formula & space group & case & theory & result & observed \\
\hline
soluble anhydrite (CaSO$_4$) & P6$_4$22, #181 & substitutional Y on the Ca site (Y$_{Ca}$), 1 out of 6 & r²SCAN & a-axis lattice constant 7.005 Å; cell length c 6.274 Å; mean distance between the dopant and its 8 nearest neighbours 2.466 Å; relative change in mean atomic volume 0.950 % & - \\
MoMnGaC & P6$_3$mc, #186 & substitutional N on the C site (N$_{C}$), 1 out of 8 & r²SCAN & a-axis lattice constant 2.981 Å; cell length c 12.87 Å; mean distance between the dopant and its 6 nearest neighbours 2.104 Å; relative change in mean atomic volume 0.798 % & - \\
Y$_8$CuAs$_3$Te$_4$ & R$\bar{3}$m, #166 & substitutional Se on the Te site (Se$_{Te}$) (site 1 of 2), 1 out of 8 & r²SCAN & a-axis lattice constant 8.390 Å; cell length c 20.94 Å; mean distance between the dopant and its 6 nearest neighbours 3.047 Å; relative change in mean atomic volume -1.204 % & - \\
Au$_5$AgGa & P4/mmm, #123 & substitutional Al on the Ga site (Al$_{Ga}$), 1 out of 4 & r²SCAN & a-axis lattice constant 4.202 Å; cell length c 7.124 Å; mean distance between the dopant and its 8 nearest neighbours 2.586 Å; relative change in mean atomic volume -0.193 % & - \\
Hf$_{16}$AgAu$_{15}$In$_{16}$ & I$\bar{4}$3m, #217 & - & HSE & a-axis lattice constant 12.87 Å & - \\
Ba$_5$SnS$_6$ & C2/m, #12 & - & HSE & a-axis lattice constant 7.738 Å; cell length b 13.41 Å; cell length c 7.733 Å; density 4.381 g/cm^3; average nearest-neighbor distance 3.104 Å; conventional unit cell angle β 109.5 degrees & - \\
Y$_4$Zn$_3$Al & R$\bar{3}$m, #166 & - & r²SCAN & a-axis lattice constant 5.059 Å; cell length c 24.80 Å; density 5.244 g/cm^3; average nearest-neighbor distance 3.075 Å; smallest interatomic separation 3.057 Å & - \\
CdZnSeTe & I212121 & - & r²SCAN & a-axis lattice constant 6.142 Å; cell length b 6.160 Å; cell length c 12.08 Å & - \\
Mg$_2$HgZn$_2$Se$_5$ & I$\bar{4}$m2, #119 & substitutional As on the Se site (As$_{Se}$) (next to 4 Mg), 1 out of 25 & r²SCAN & a-axis lattice constant 4.134 Å; cell length c 29.78 Å; mean distance between the dopant and its 4 nearest neighbours 2.563 Å; relative change in mean atomic volume 0.162 % & - \\
B2 MnPd & Pm$\bar{3}$m, #221 & substitutional Sb on the Mn site (Sb$_{Mn}$), 1 out of 16 & GGA-PBEsol & a-axis lattice constant 3.068 Å; mean distance between the dopant and its 8 nearest neighbours 2.690 Å; relative change in mean atomic volume 1.786 % & - \\
SnBiSbTe$_4$ & - & atomically thin sheet & r²SCAN & a-axis lattice constant 4.386 Å; cell length b 7.606 Å; geometric thickness (center to center of the outermost atoms) 11.19 Å & - \\
CrRu2 & Pnma & - & r²SCAN & a-axis lattice constant 5.167 Å; cell length b 4.031 Å; cell length c 7.499 Å; density 10.81 g/cm^3; average nearest-neighbor distance 2.470 Å; smallest interatomic separation 2.443 Å & - \\
6R-TaS$_2$ & R3m, #160 & - & rVV10 & a-axis lattice constant 3.384 Å; cell length c 35.98 Å & a = 3.34 Å (6R) \\
TaIrAl & P$\bar{6}$2m, #189 & substitutional Mn on the Ir site (Mn$_{Ir}$) (next to 6 Al, 2 Ir and 3 Ta), 1 out of 9 & r²SCAN & a-axis lattice constant 7.396 Å; cell length c 2.926 Å; mean distance between the dopant and its 11 nearest neighbours 2.652 Å; relative change in mean atomic volume -0.784 % & - \\
cubic CaSiO$_3$ perovskite & - & substitutional Pb on the Si site (Pb$_{Si}$), 1 out of 8 & r²SCAN & a-axis lattice constant 3.657 Å; mean distance between the dopant and its 6 nearest neighbours 2.008 Å; relative change in mean atomic volume 7.410 % & - \\
ZrNbO$_4$ & C2/m, #12 & - & r²SCAN & a-axis lattice constant 13.45 Å; cell length b 3.885 Å; cell length c 6.869 Å; density 4.901 g/cm^3; average nearest-neighbor distance 1.974 Å; conventional unit cell angle β 110.4 degrees & - \\